Calculated properties

compound, space group, system, theory, net magnetization [Bohr magnetons per atom]
monoclinic Ni3Ag2Cu2, #12, -, LDA, 0.15
cubic K2VBr6, #225, spins antiparallel between neighbouring (111) planes, PBEsol, 0.00